{"formula": "3C-SiC", "xc": "vdW-DF3-opt2", "calculated width of the largest electronic gap close to EF [eV]": 1.387, "calculated E_LUMO − E_HOMO [eV]": 1.387, "experiment": "band gap 2.36 eV (3C, approximate)"}